Computed values

PtNiCuAl3 [P3m1], +2.4% uniaxial strain along [1-100], other dimensions held; r2SCAN+rVV10 (remark: doubtful); energy relative to the unstrained cell: 6.215 meV/atom
B4P3Sb [Amm2, orthorhombic], +1.5% uniaxial strain along [100], other dimensions held; GFN1-xTB (tight binding); energy relative to the unstrained cell: 2.821 meV/atom; uniaxial stress, positive in tension: 4.526 GPa
CsBrF6 [R-3m], +2.25% biaxial strain in the (11-20) plane; DFT-LDA; energy relative to the unstrained cell: 2.014 meV/atom; mean in-plane stress, positive in tension: 0.860 GPa
GeSi [Pmma, orthorhombic], +4.5% biaxial strain in the (010) plane; Tersoff (force field); energy relative to the unstrained cell: 46.58 meV/atom; mean in-plane stress, positive in tension: 7.239 GPa
HfTa2WO10 [P4mm], +3.6% shear strain between [110] and [001]; CHGNet 0.3.0 (machine-learned potential); energy relative to the unstrained cell: 1.678 meV/atom; shear stress: 0.907 GPa
MgSe3Te2Zn4 [R3m, rhombohedral], +1% biaxial strain in the (0001) plane; r2SCAN+rVV10; energy relative to the unstrained cell: 1.714 meV/atom; mean in-plane stress, positive in tension: 1.056 GPa
BaMgZrSe4 [P4/nbm], +0.8% biaxial strain in the (001) plane; DFT (PBEsol); energy relative to the unstrained cell: 0.642 meV/atom; mean in-plane stress, positive in tension: 0.409 GPa
wurtzite GaAs [P63mc], -1% biaxial strain in the (11-20) plane; GFN1-xTB (tight binding); energy relative to the unstrained cell: 1.661 meV/atom; mean in-plane stress, positive in tension: -1.139 GPa
GeSn [Pmna, orthorhombic], -1% uniaxial strain along [010]; HSE06 hybrid DFT; energy relative to the unstrained cell: 0.835 meV/atom; uniaxial stress, positive in tension: -0.985 GPa
NiAs-type barium oxide, -3% biaxial strain in the (11-20) plane; r2SCAN meta-GGA; energy relative to the unstrained cell: 15.17 meV/atom; mean in-plane stress, positive in tension: -3.896 GPa
Cs2Se3Ti [Cmcm, orthorhombic], +2% biaxial strain in the (010) plane, other dimensions held; DFT (PBEsol); energy relative to the unstrained cell: 4.221 meV/atom; mean in-plane stress, positive in tension: 0.957 GPa
PtS3Se3Sn2 [Cm, monoclinic], +1% biaxial strain in the (001) plane; DFT-LDA (remark: doubtful: it relaxed to a cell whose proportions differ from the given one's by over 8%); energy relative to the unstrained cell: 1.517 meV/atom; mean in-plane stress, positive in tension: 1.108 GPa
CF2N2Sr2 [P-3m1, trigonal], +1% uniaxial strain along [1-100], other dimensions held; optPBE-vdW; energy relative to the unstrained cell: 0.317 meV/atom; uniaxial stress, positive in tension: 0.907 GPa
gamma-tellurium dioxide [P212121, orthorhombic], -3.6% uniaxial strain along [100], other dimensions held; AM05; energy relative to the unstrained cell: 3.720 meV/atom; uniaxial stress, positive in tension: -1.754 GPa
CaIr2Zr [P4/mmm, tetragonal], -4.5% biaxial strain in the (001) plane, other dimensions held; MACE-MPA-0 (machine-learned potential); energy relative to the unstrained cell: 77.38 meV/atom; mean in-plane stress, positive in tension: -15.59 GPa
lithium hydride [R3m, rhombohedral], -3% biaxial strain in the (0001) plane; rev-vdW-DF2; energy relative to the unstrained cell: 5.313 meV/atom; mean in-plane stress, positive in tension: -3.664 GPa
GaIO6Pb [P312, trigonal], +0.5% biaxial strain in the (0001) plane; DFT (PBEsol); energy relative to the unstrained cell: 0.540 meV/atom; mean in-plane stress, positive in tension: 1.243 GPa
ottemannite tin sesquisulfide, -1% biaxial strain in the (001) plane; DFT-LDA; energy relative to the unstrained cell: 1.105 meV/atom; mean in-plane stress, positive in tension: -0.830 GPa
LiO6Sc2Ta [R3, rhombohedral], +2.25% biaxial strain in the (0001) plane, other dimensions held; r2SCAN+D3(BJ); energy relative to the unstrained cell: 12.64 meV/atom; mean in-plane stress, positive in tension: 7.574 GPa
Bi2O7Sr2 [Imma, orthorhombic], -2.4% uniaxial strain along [001]; r2SCAN+D3(BJ)+SOC; energy relative to the unstrained cell: 4.604 meV/atom; uniaxial stress, positive in tension: -4.120 GPa
2-manganese tetraphosphide [P-1, triclinic], -2% biaxial strain in the (010) plane; r2SCAN meta-GGA; energy relative to the unstrained cell: 15.27 meV/atom; mean in-plane stress, positive in tension: -8.802 GPa
CuAu-ordered CuInS2 [P-4m2], -1.5% biaxial strain in the (110) plane; DFT (PBEsol); energy relative to the unstrained cell: 2.130 meV/atom; mean in-plane stress, positive in tension: -1.113 GPa
H2SeSr2 [I4/mmm, tetragonal], +4.5% shear strain between [110] and [001]; optB88-vdW; energy relative to the unstrained cell: 2.279 meV/atom; shear stress: 0.812 GPa
silica [C2, monoclinic], -2.4% biaxial strain in the (010) plane, other dimensions held; DFT (PBEsol); energy relative to the unstrained cell: 4.301 meV/atom; mean in-plane stress, positive in tension: -1.817 GPa